Calculated properties

ruthenium
functional: DFT-r2SCAN
interband ε2 (3 eV): 34
interband ε2 (5 eV): 9.3

Y2Pd6Si (Fm-3m)
functional: DFT-r2SCAN
interband ε2 (3 eV): 10
interband ε2 (5 eV): 6.7

Ti4CuZn5 (P4/mmm)
functional: DFT-r2SCAN
interband ε2 (0.5 eV): 53
interband ε2 (0.75 eV): 36
interband ε2 (1 eV): 25
interband ε2 (1.25 eV): 21
interband ε2 (1.5 eV): 20
interband ε2 (2 eV): 16

Y2Cu2Ag (P4/mbm)
functional: DFT-r2SCAN
interband ε2 (0.5 eV): 90
interband ε2 (0.75 eV): 45
interband ε2 (1 eV): 29
interband ε2 (1.25 eV): 24
interband ε2 (1.5 eV): 18
interband ε2 (2 eV): 9.7

Ca2GaSn (P21/m)
functional: DFT-r2SCAN
interband ε2 (0.5 eV): 3.4
interband ε2 (0.75 eV): 4.4
interband ε2 (1 eV): 7.2
interband ε2 (1.25 eV): 12
interband ε2 (1.5 eV): 14
interband ε2 (2 eV): 20

Ca2Ir3PtSi4 (P-4m2)
functional: DFT-r2SCAN
interband ε2 (3 eV): 10
interband ε2 (5 eV): 6.1

Ni2Pd3Cu (P4/mmm)
functional: DFT-r2SCAN
interband ε2 (0.5 eV): 83
interband ε2 (0.75 eV): 42
interband ε2 (1 eV): 37
interband ε2 (1.25 eV): 32
interband ε2 (1.5 eV): 28
interband ε2 (2 eV): 18

AgInGa2 (C2/m)
functional: DFT-r2SCAN
interband ε2 (0.5 eV): 75
interband ε2 (0.75 eV): 63
interband ε2 (1 eV): 49
interband ε2 (1.25 eV): 44
interband ε2 (1.5 eV): 35
interband ε2 (2 eV): 27

Sc3Ni2Zn4 (C2/m)
functional: DFT-r2SCAN
interband ε2 (3 eV): 12
interband ε2 (5 eV): 7.4

Ba3Ag2Si2 (C2/m)
functional: DFT-r2SCAN
interband ε2 (0.5 eV): 18
interband ε2 (0.75 eV): 18
interband ε2 (1 eV): 19
interband ε2 (1.25 eV): 13
interband ε2 (1.5 eV): 14
interband ε2 (2 eV): 13

Sc4RuIr (P4/mmm)
functional: DFT-r2SCAN
interband ε2 (0.5 eV): 57
interband ε2 (0.75 eV): 34
interband ε2 (1 eV): 27
interband ε2 (1.25 eV): 22
interband ε2 (1.5 eV): 24
interband ε2 (2 eV): 14

BaZn2Al2 (I4/mmm)
functional: DFT-r2SCAN
interband ε2 (0.5 eV): 45
interband ε2 (0.75 eV): 24
interband ε2 (1 eV): 18
interband ε2 (1.25 eV): 18
interband ε2 (1.5 eV): 16
interband ε2 (2 eV): 18

Ba2Pd6BAs (R-3m)
functional: DFT-r2SCAN
interband ε2 (0.5 eV): 72
interband ε2 (0.75 eV): 40
interband ε2 (1 eV): 19
interband ε2 (1.25 eV): 13
interband ε2 (1.5 eV): 11
interband ε2 (2 eV): 18

In8Sn (I4/mmm)
functional: DFT-r2SCAN
interband ε2 (0.5 eV): 99
interband ε2 (0.75 eV): 44
interband ε2 (1 eV): 44
interband ε2 (1.25 eV): 48
interband ε2 (1.5 eV): 35
interband ε2 (2 eV): 16

CaIn6 (P4/nbm)
functional: DFT-r2SCAN
interband ε2 (3 eV): 13
interband ε2 (5 eV): 2.6

La4IrPd (P21/m)
functional: DFT-r2SCAN
interband ε2 (3 eV): 11
interband ε2 (5 eV): 7.4

GdIr3B2 (P6/mmm)
functional: DFT-r2SCAN
interband ε2 (3 eV): 16
interband ε2 (5 eV): 11

BaPd2SnSb (P21/m)
functional: DFT-r2SCAN
interband ε2 (0.5 eV): 53
interband ε2 (0.75 eV): 33
interband ε2 (1 eV): 25
interband ε2 (1.25 eV): 19
interband ε2 (1.5 eV): 16
interband ε2 (2 eV): 7.9

SrAu10In2 (Fmmm)
functional: DFT-r2SCAN
interband ε2 (0.5 eV): 84
interband ε2 (0.75 eV): 76
interband ε2 (1 eV): 53
interband ε2 (1.25 eV): 45
interband ε2 (1.5 eV): 29
interband ε2 (2 eV): 14

Sc3InO2 (Pmmn)
functional: DFT-r2SCAN
interband ε2 (3 eV): 9.6
interband ε2 (5 eV): 5.4

Au2GaBi (Pmmn)
functional: DFT-r2SCAN
interband ε2 (0.5 eV): 102
interband ε2 (0.75 eV): 84
interband ε2 (1 eV): 55
interband ε2 (1.25 eV): 44
interband ε2 (1.5 eV): 37
interband ε2 (2 eV): 18

SrMgPt2Ga4 (Amm2)
functional: DFT-r2SCAN
interband ε2 (0.5 eV): 86
interband ε2 (0.75 eV): 44
interband ε2 (1 eV): 30
interband ε2 (1.25 eV): 33
interband ε2 (1.5 eV): 27
interband ε2 (2 eV): 18

V2Mn2Fe2GeSi (P-4m2)
functional: DFT-r2SCAN
interband ε2 (0.5 eV): 0.19
interband ε2 (0.75 eV): 0.46
interband ε2 (1 eV): 4.7
interband ε2 (1.25 eV): 13
interband ε2 (1.5 eV): 25
interband ε2 (2 eV): 54

ordered Hf0.5Ti0.5CuSn2 (P4mm)
functional: DFT-r2SCAN
interband ε2 (3 eV): 20
interband ε2 (5 eV): 10